Computed values

anatase TiO₂:Al (4 Al replacing Ti, 2 O vacancies, 8-formula-unit cell), minimum-energy configuration among those examined, no residual stress, sp. gr. P1, anatase parent-cell axes (a ≤ b), monodomain at constant strain and 0 K / PBEsol (remark: the same calculation in r2SCAN+rVV10 missed its lab check; the anatase cell is probably only metastable; the anatase cell is partly reconstructed) / mean static permittivity 15.3 / static permittivity along a 11.4 / static permittivity along b 17.9 / static permittivity along c 16.5
Cu(111) (clean surface), (cyclopentadienyl)tris(dimethylamido)hafnium adsorbed on a full inhibitor layer of 3-hexyne (bound by hexyne → C6H9* + ½ H2; 2.7 per nm²), supercell area of 1.48 nm² / transition-state theory on optB88-vdW//r2SCAN+rVV10 (remark: not checked against measurements; the inhibitors move aside, over an unknown barrier; with estimated vibrations) / Arrhenius activation energy of molecular desorption (250 °C) 0.96 eV / log10 of the rate constant of molecular desorption in s⁻¹ (150 °C) 7.6 / log10 of the rate constant of molecular desorption in s⁻¹ (250 °C) 9.8 / log10 of the rate constant of molecular desorption in s⁻¹ (350 °C) 11.3
rutile magnesium fluoride (No. 136), Li substitutional on Mg (Li(Mg)), at the chemical-potential limit giving the lowest formation energy, Δμ(Li) = -5.26 eV, Δμ(Mg) = -9.34 eV (elemental references) / r2SCAN with HSE06 band edges (remark: not checked against measurements) / formation energy with Fermi level at valence band top (charge -1) 3.80 eV / formation energy with Fermi level in mid gap -0.94 eV
Fe (Im-3m), in shear on (001) along [100], other stresses relaxed / PBEsol / volume change (at 1.4% shear strain) 0.0 % / volume change (at 3.5% shear strain) 0.2 % / volume change (at 7% shear strain) 0.6 % / volume change (at 10.5% shear strain) 1.2 % / volume change (at 14% shear strain) 2.0 % / volume change (at 17.5% shear strain) 2.9 %
gaseous RuOBr, name: bromooxoruthenium / ωB97M-V//ωB97X-D3(BJ) (remark: a ground state's spin is unsure; lacks the spin-orbit correction) / change in the cation's energy on relaxing from the neutral's geometry -0.60 eV
O2 adsorbed on TiN(111), with a full layer of NH in the places of the next N, coverage 1.08 per nm², intact / r2SCAN+rVV10 (remark: not checked against measurements; an idealized termination; a bond of the surface opens) / adsorption energy (negative if bound) -1.85 eV
Mg-doped, O-deficient tetragonal HfO₂ (P42/nmc) with Mg on 3.12% of cation sites and compensating vacancies on 1.56% of O sites, coherent with the (111) plane of the polar phase at 0% biaxial strain, in its own most stable orientation, one SQS supercell (Hf₃₁MgO₆₃) / LDA (remark: not checked against measurements; the tetragonal cell is distorted, and is tetragonal only on average) / calculated band gap (counting any defect levels) 4.25 eV
amorphous InGaZnO4, O atom (bonded to 2 Ga and 2 Zn; 2.73 Å from the defect) at interstitial H (charge +1; as a hydroxyl; nearest metals Zn at 2.3 Å, In at 2.5 Å, Zn at 2.6 Å, Ga at 2.6 Å and Zn at 2.8 Å) / HSE06 on r2SCAN geometries (remark: such values missed their lab check; a learned potential made the glass) / quadrupole coupling C_Q of ¹⁷O -4.48 MHz
SiH₄ bound to hydroxylated bixbyite-phase Y₂O₃(111), areal density of bridging OH 3.1/nm², intact molecule, surface coverage 0.52 nm^-2 / RPBE-D3//r2SCAN+rVV10 (remark: not checked against measurements) / adsorption energy (negative if bound) -0.49 eV
otherwise H-covered 4H-SiC(0001) with bilayer steps, reaction NH2* → NH* + H* (decomposition of an adsorbed fragment; the group's H moves to a surface C atom that is two bonds from its site) at two neighbouring atoms of a step's edge (C-NH2 and bare C), 2.62 nm² cell / transition-state theory on HSE06-D3(BJ)//r2SCAN+rVV10 with a ωB97M-V cluster correction (remark: r2SCAN+rVV10 missed its lab check on barriers; the reference surface relaxed to a lower form) / log10 of the rate constant of crossing the barrier in s⁻¹ (1100 °C) 8.0 / log10 of the rate constant of crossing the barrier in s⁻¹ (1350 °C) 8.7 / log10 of the rate constant of crossing the barrier in s⁻¹ (1600 °C) 9.3
Cl in place of one Ti atom 4.7 Å below the Si-terminated C54-TiSi2(111) surface, axes a < b < c, Cl relaxes off the site / RPBE on rescaled rev-vdW-DF2 geometries (remark: the same calculation in rev-vdW-DF2 missed its lab check on pure metals; the clean surface is partly reconstructed) / substitution energy (Cl taken from gaseous HCl minus ½ H2, Ti returned to solid Ti) 6.12 eV
bare monoclinic HfO2(-111), etch step CH2F2(g) → CH2F (on 1 Hf and 1 O) + F (on 1 Hf) (CH2F2 breaking its C-F bond), 1.31 nm² cell / RPBE//r2SCAN+rVV10 (remark: not checked against measurements) / adsorption energy before reaction (negative if bound) 0.08 eV / reaction energy (from the separated reactants to the product) -1.22 eV